Simulation summary

La-doped antipolar orthorhombic Pbca HfO2 with 6.25% La on the cation sites and 1.56% charge-compensating O vacancies on the O sites, ε_xx = ε_yy = -3% referred to the polar phase's (111) plane, this phase's own lowest-energy orientation, one SQS realization, Hf30La2O63 | r2SCAN (remark: not checked against measurements) | shortest edge of the pseudocubic cell 4.979 Å | middle edge of the pseudocubic cell 5.049 Å | longest edge of the pseudocubic cell 5.210 Å
tetragonal (P42/nmc) phase of HfO2 doped with Lu on 6.25% of cation sites, with 1.56% of the O sites vacant for charge compensation, ε_xx = ε_yy = +2% referred to the polar phase's (001) plane, this phase's own lowest-energy orientation, one SQS realization, Hf30Lu2O63 | r2SCAN (remark: not checked against measurements; the tetragonal cell is distorted, and is tetragonal only on average) | shortest edge of the pseudocubic cell 5.088 Å | middle edge of the pseudocubic cell 5.141 Å | longest edge of the pseudocubic cell 5.360 Å
(Y, V):ZrO2, antipolar orthorhombic Pbca, Y/(all cations) = 3.12%, V/(all cations) = 3.12%, no applied stress, one SQS realization with cell contents Zr30YVO64 | LDA (remark: not checked against measurements) | shortest edge of the pseudocubic cell 4.983 Å | middle edge of the pseudocubic cell 5.029 Å | longest edge of the pseudocubic cell 5.206 Å
tetragonal Hf0.5Zr0.5O2:La,P (P42/nmc, 3.12% La and 3.12% P relative to all cations), no applied stress, one SQS realization with cell contents Hf15Zr15LaPO64 | r2SCAN (remark: not checked against measurements; the tetragonal cell has distorted in this method) | shortest edge of the pseudocubic cell 5.097 Å | middle edge of the pseudocubic cell 5.099 Å | longest edge of the pseudocubic cell 5.234 Å
non-polar orthorhombic (Pbcn) Hf0.75Zr0.25O2 with Ti on 3.12% of the cation sites, stress-free, one quasi-random Hf23Zr8TiO64 cell | LDA (remark: not checked against measurements) | shortest edge of the pseudocubic cell 4.899 Å | middle edge of the pseudocubic cell 5.133 Å | longest edge of the pseudocubic cell 5.616 Å
Al-doped antipolar orthorhombic Pbca Hf0.25Zr0.75O2 with 12.5% Al on the cation sites and 3.12% charge-compensating O vacancies on the O sites, no applied stress, one SQS realization with cell contents Zr21Hf7Al4O62 | r2SCAN+rVV10 (remark: not checked against measurements) | shortest edge of the pseudocubic cell 5.004 Å | middle edge of the pseudocubic cell 5.048 Å | longest edge of the pseudocubic cell 5.171 Å
magnesium-doped HfO2 in the polar Pca2_1 phase, Mg on 6.25% of cation sites with compensating V_O on 3.12% of O sites, ε_xx = ε_yy = +2% referred to the polar phase's (111) plane, this phase's own lowest-energy orientation, one SQS realization, Hf30Mg2O62 | LDA (remark: not checked against measurements) | shortest edge of the pseudocubic cell 5.024 Å | middle edge of the pseudocubic cell 5.062 Å | longest edge of the pseudocubic cell 5.155 Å
Pr-doped antipolar orthorhombic Pbca Hf0.5Zr0.5O2 with 6.25% Pr on the cation sites and 1.56% charge-compensating O vacancies on the O sites, no applied stress, one SQS realization with cell contents Hf15Zr15Pr2O63 | r2SCAN+rVV10 (remark: not checked against measurements) | shortest edge of the pseudocubic cell 5.038 Å | middle edge of the pseudocubic cell 5.105 Å | longest edge of the pseudocubic cell 5.266 Å
non-polar Pbcn phase of HfO2 with 6.25% of the cations replaced by Y and 6.25% by V, no applied stress, one SQS realization with cell contents Hf28Y2V2O64 | PBEsol (remark: not checked against measurements) | shortest edge of the pseudocubic cell 4.910 Å | middle edge of the pseudocubic cell 5.180 Å | longest edge of the pseudocubic cell 5.707 Å
strontium and tantalum co-doped HfO2, monoclinic P21/c polymorph, 6.25% and 12.5% of cation sites respectively, no applied stress, one SQS realization with cell contents Hf26Ta4Sr2O64 | r2SCAN+rVV10 (remark: not checked against measurements) | shortest edge of the pseudocubic cell 5.113 Å | middle edge of the pseudocubic cell 5.198 Å | longest edge of the pseudocubic cell 5.262 Å
antipolar orthorhombic (Pbca) ZrO2, clamped to the polar phase's (011) plane at 0% biaxial strain, in its own lowest orientation | r2SCAN+rVV10 (remark: not checked against measurements) | shortest edge of the pseudocubic cell 5.033 Å | middle edge of the pseudocubic cell 5.086 Å | longest edge of the pseudocubic cell 5.271 Å
polar orthorhombic (Pca21) HfO2 with Gd on 6.25% of the cation sites and compensating vacancies on 1.56% of the O sites, clamped to the polar phase's (001) plane at -1% biaxial strain, in its own lowest orientation, one quasi-random Hf30Gd2O63 cell | LDA (remark: not checked against measurements) | shortest edge of the pseudocubic cell 4.946 Å | middle edge of the pseudocubic cell 5.065 Å | longest edge of the pseudocubic cell 5.147 Å